Calculated properties

GaN/a-GaNbO₄ interface; r²SCAN with hybrid band edges (remark: a learned potential made the glass; this method failed a lab check: barrier for electrons); electron barrier: 1.167 eV
ZrRu (110) contact to Na₂PtO₂ (001); r²SCAN+rVV10 with HSE06 band edges (remark: this method failed a lab check: a barrier's change between two metals on one substrate); electron barrier: 0.80 eV; hole barrier: 2.39 eV
WC on top of AlGaN₂ (101̄0); r²SCAN with HSE06 band edges (remark: this method failed its lab check); electron barrier: 2.04 eV; hole barrier: 2.14 eV
Y₃Si₅ on top of In₂AsP (110); r²SCAN with HSE06 band edges (remark: this method failed a lab check: a barrier's change between two contacts on one III–V crystal; this method failed a lab check: a barrier's change between two nitrides or other such compounds on Si or Ge); electron barrier: -0.35 eV; hole barrier: 1.10 eV
VZn3 on SiGe(001); r²SCAN with HSE06 band edges (remark: this method failed its lab check); electron barrier: 0.68 eV; hole barrier: 0.35 eV
ZrPd₃ on top of AlGaN₂ (0001); r²SCAN with HSE06 band edges (remark: this method failed its lab check); electron barrier: 1.90 eV; hole barrier: 2.28 eV
IrSi (010) contact to SiC (111)B (F4̄3m); r²SCAN+rVV10 with HSE06 band edges (remark: this method failed a lab check: a barrier's change between two metals on one substrate); electron barrier: 0.62 eV; hole barrier: 1.60 eV
GaN/a-Sn₂Ta₂O₉ interface; r²SCAN with hybrid band edges (remark: a learned potential made the glass; this method failed a lab check: barrier for electrons); electron barrier: 0.24 eV
hexagonal YSi₂ (101̄0) contact to Y₃Al₅O₁₂ (100); r²SCAN+rVV10 with HSE06 band edges (remark: this method failed a lab check: a barrier's change between two metals on one substrate); electron barrier: 1.48 eV; hole barrier: 4.76 eV
Fe (110) contact to PbO (100); r²SCAN+rVV10 with HSE06 band edges (remark: this method failed a lab check: a barrier's change between two metals on one substrate); electron barrier: 0.75 eV; hole barrier: 2.15 eV
SrSnO₃ (001) (orthorhombic perovskite type)–Bi (0001) interface; r²SCAN+rVV10 with HSE06 band edges; electron barrier: 0.36 eV
Hf₃Ge₂ (100) contact to Cu₂CdSiSe₄ (010); r²SCAN+rVV10 with HSE06 band edges (remark: this method failed a lab check: a barrier's change between two metals on one substrate); electron barrier: 0.47 eV; hole barrier: 1.11 eV